Computed values

(1 1 1) β′-AgZn surface in #221, terminated by a half-occupied layer of Ag over Zn by r²SCAN → work function Φ 4.3 eV
(1 1 0) TiCuB surface in #63, terminated by a half-occupied layer of Ti over Ti and, on the other side, terminated by a half-occupied layer of Ti over Cu by r²SCAN → mean E_surf 3.21 J m-2, mean direction-averaged surface stress (tensile positive) 0.7 N/m
Ca2ScRuO6 in P21/c, (10-1) surface, ending in O over O and O by r²SCAN → mean in-plane tensile surface stress 1.6 N/m
(0 1 0) Cd4Te3S surface in #31, terminated by Cd2Te2 over CdS, from the bulk band edges by HSE → electron affinity χ 4.3 eV